Calculated properties

rhombohedral perovskite LAO, tantalum substitutional on aluminum / r²SCAN / Bader charge of the Ta atom (defect charge +2): 2.98 e
YAG (YAG) (Ia-3d, No. 230), tantalum in an interstitial position / r²SCAN (remark: this charge state isn't settled) / Bader charge of the Ta atom (defect charge 0): 0.44 e